Calculated properties

Rh3Bi2S2 (rhodium bismuth sulfide) in R-3m
functional: r2SCAN
G: 38.5 GPa
Young modulus: 103 GPa
Poisson's ratio (μ): 0.34
calculated density: 9.72 g/cm3
K: 103 GPa
universal anisotropy index (5G_V/GR + KV/KR − 6): 0.85

RbKPdAs (rubidium potassium palladium arsenide) in Ama2
functional: r2SCAN+rVV10
PDOS(EF) of palladium 4d orbitals per eV per atom of Pd: 0.38
PDOS(EF) of arsenic 4s orbitals per eV per atom of As: 0.001
PDOS(EF) of arsenic 4p orbitals per eV per atom of As: 0.70